Simulation summary

Lithium at an interstitial site in ZnInGaO4 [R3m] (ordered model, charge +1, no free-carrier scattering, 1e20 defects/cm³) was studied in PBEsol (partly with r²SCAN force constants) + T-matrix and Boltzmann transport (remark: the same calculation in r2SCAN missed its lab check on dopants that give free carriers; the defect's scattering is probably a little low; the real, disordered material conducts heat much less well), where its c-axis lattice thermal conductivity κ_L at room temperature equals 15.5 W m-1 K-1.